DFT results

free-standing (101) slab of tetragonal (P42/nmc) HfO₂ with 3 cation layers, indices defined for lattice constants 3.6, 3.6, 5.2 Å, nothing adsorbed | HSE06 on r²SCAN+rVV10 geometries (remark: not checked against measurements; the k-mesh can miss a band edge) | EA (bulk band edge, mean of both faces): 2.12 eV
a free-standing (010) film of 6 cation layers cut from monoclinic (P21/c) ZrO2, at -3% biaxial strain, bare | one-shot HSE06 on r²SCAN+rVV10 orbitals and geometries (remark: not checked against measurements; the k-mesh can miss a band edge) | EA (bulk band edge, mean of both faces): 3.58 eV